Calculated properties

compound, symmetry, system, theory, surface energy [J/m²]
ordered Hf0.5Ti0.5O2(1 0 0) slab, C2/m, film 5.1 angstroms in thickness, MACE-MPA-0 (machine-learned potential), 0.89